At the ωB97M-V/SMD//B3LYP-D4 level, the aqueous cleavage of the Ta-O bond of TaO(OH)2-OTaO(OH)2 (a cluster model of Ta2O5) by acid hydrolysis with H3O⁺ (2 further explicit waters, etchant at 1 mol/L, hydrolysis) (remark: this method missed its lab check; no saddle was found, so a constrained structure stands in for it; includes the metal's uptake of water; the metal may hold too few waters; forms with a further bridge, which can be much lower, were left out) shows a transition-state electronic energy for Ta–O bond cleavage relative to separated reactants of -92.1 kJ mol⁻¹.